Simulation summary

SnSiGe2O8 (Pmmm)
functional: DFT-PBEsol
electron band mass: 0.24 m0

HfTi2VO8 (Cm)
functional: DFT-PBE
remark: doubtful
electron band mass: 2.96 m0

Cs2SnCl6 (cesium tin(IV) chloride) (I4/mmm)
functional: PBE+D3
electron band mass: 0.56 m0

Li2BaCaH6 (Fm-3m)
functional: DFT-r2SCAN
electron band mass: 0.45 m0